{"compound": "TiCoIrAl", "space_group": "Pmmm", "method": "revPBE", "remark": "without LO-TO splitting", "top zone-centre optical mode [cm^-1]": 361}